DFT results

- CaB₂S₄ in #148: r²SCAN compression modulus 31 GPa
- HfGa in I41/amd: r²SCAN compression modulus 134 GPa
- BaGaBi in P3m1: r2SCAN+rVV10 compression modulus 37 GPa
- SrFePtO₆ in #149: r²SCAN compression modulus 110 GPa
- Fe₆Ga₅ in #12: r²SCAN compression modulus 135 GPa
- NaAsF₆ in #225: r²SCAN compression modulus 26 GPa
- Ca2P2O7·2H2O in P-1: r²SCAN compression modulus 50 GPa
- LaRh₅SbP₂ in #123: r²SCAN compression modulus 158 GPa
- Mo2GeB in P63/mmc: r²SCAN compression modulus 222 GPa
- FeGa₂Se₄ in #111: r²SCAN compression modulus 47 GPa
- Ag3Zn4Al4 in P-1: r²SCAN compression modulus 90 GPa
- VCoRhPt in #47: r²SCAN compression modulus 210 GPa
- LuFeH₅ in #63: r²SCAN compression modulus 95 GPa
- Sc2Ru in I4/mmm: r²SCAN compression modulus 87 GPa
- Ti4Ir5Ga in P4/mmm: r²SCAN compression modulus 245 GPa
- MgZr2Pd2Zn2 in C2/m: r²SCAN compression modulus 122 GPa